Calculations on double perovskite Ba₂ScNbO₆ with r2SCAN meta-GGA yield an average volume per atom of 14.0 Å³ per atom.
With r2SCAN meta-GGA, we obtain for ZrTaAg (P4/nmm, tetragonal) an a of 3.421 Å, a lattice parameter c of 9.841 Å, a calculated density of 10.96 g/cm³, an avg. NN distance r_NN of 2.877 Å and a mean interatomic distance between silver and its 14 nearest neighbouring atoms of 3.103 Å.
Calculations on ordered Sr₀.₂₅Ca₀.₇₅O (Pm-3m, cubic) ((001)-plane biaxial strain: +2%) with DFT (PBEsol) yield an average volume per atom of 15.0 Å³ per atom.
Calculations on AsF4 (P1) (at 4.5 GPa) with evGW0@r²SCAN yield a calculated direct gap E_g,dir of 8.939 eV.